Compound, Method, Remark, Thermochemical threshold energy at 0 K [eV]
dissociative electron attachment to gas-phase TaCl2I yielding TaCl2⁻ + I, r²SCAN-D4//ωB97X-D3(BJ), not checked against measurements; a ground state's spin is unsure, 2.18